compound & system & theory & remark & smallest bonded Si–Si distance [Å] & longest Si–Si bond length [Å] & d(Si–W_ads) [Å] \\
\hline
bare Si(100) p(2×2) surface with tilted dimers & surface Si atom (bonded to 3 Si, and to W of the adsorbate; 0.3 Å below the adsorbate-free surface's top heavy atom) beside reacted WOCl4 (split into Cl2OW (on Si) and 2 × Cl (on Si)), areal coverage of 0.85 per square nanometer & r2SCAN+rVV10 & other products may be lower & 2.36 & 2.55 & 2.33 \\